r2SCAN predicts that PdSe (space group P4_2/mmc, #131) has a DOS at EF of 0.19 per eV per atom. r2SCAN shifted to the HSE06 gap gives Hg3Se2F2 (space group I2_13, #199) a direct optical absorption coefficient α at λ = 589 nm of 0.00 per μm and a maximum theoretical PV efficiency for a 0.5-micrometer-thick absorber (direct absorption only) of 5.9 %. r2SCAN+rVV10 gives Li2CeThTe4 (space group P2/m, #10) a 5s orbital population per Te atom (occupied states) of 1.7, a band center ε_5s − EF of occupied Te states of -11.83 eV, a 5p orbital population per Te atom (occupied states) of 4.6 and a band center ε_5p − EF of occupied Te states of -3.47 eV. r2SCAN+rVV10 gives SrIn2P2 (space group R-3m, #166) an E_hull of 0.0 meV/atom, an atomization energy per atom of 3.64 eV per atom and a crystallographic density Dx of 4.83 g/cc. r2SCAN gives LaFe9Al2 (space group P4/mbm, #127) an Al quadrupolar coupling constant CQ (absolute value) of 1.43 MHz and a frequency of the uppermost Al NQR line of 0.421 MHz. r2SCAN predicts that Hf4CoC2 (space group Cmcm, #63) has a formation energy per atom of -0.70 eV per atom. r2SCAN+U predicts that ordered CeI1.5Cl1.5 (space group P-6, #174) has an effective valence band density of states (300 K) of 4.2e+20 per cm³, a splitting between the top valence band and the next same-spin band of 0.01 eV and an energy distance to the opposite-spin VBM of 0.37 eV. r2SCAN+rVV10 predicts that C9H10O4 (space group P1) has a formation energy per atom of -0.40 eV per atom.